Computed values

r²SCAN+rVV10 gives Zn_3 on bare wz-ZnO(10-10) (best structure from the search, no reaction with the substrate) (remark: this method missed its lab check; the flat form isn't level) a binding energy per atom against isolated adatoms (positive if bound) of -0.05 eV, an energy to detach one atom as an isolated adatom of -0.02 eV, an energy per atom relative to the bulk metal of 0.65 eV and a binding energy per atom against free atoms (positive if bound) of 1.04 eV.

r²SCAN+rVV10 predicts that a 2-atom Re cluster on Si(100)-(2×1), with one H on each dimer atom (lowest form found, including any reaction with the surface) (remark: this method missed its lab check; an atom lies within the surface; includes the cost of raising sunken adatoms to the surface; it reacts with the surface, and a lower structure may well be missing) has a binding energy per atom against isolated adatoms (positive if bound) of 0.35 eV.

r²SCAN+rVV10 predicts that the GaAs(110)-supported Bi_3 cluster (bare support) (best structure from the search, no reaction with the substrate) (remark: this method missed its lab check) has a binding energy per atom against isolated adatoms (positive if bound) of 0.52 eV, an energy to detach one atom as an isolated adatom of 0.93 eV and a binding energy per atom against free atoms (positive if bound) of 2.29 eV.

RPBE predicts that Mg cluster with 2 atoms on Ti(0001) (best structure from the search, no reaction with the substrate) (remark: the same calculation in r2SCAN+rVV10 missed its lab check; the slab's magnetism may be an artefact) has a binding energy per atom against isolated adatoms (positive if bound) of -0.02 eV, an energy to detach one atom as an isolated adatom of -0.05 eV, an energy per atom relative to the bulk metal of -0.28 eV and a binding energy per atom against free atoms (positive if bound) of 1.61 eV.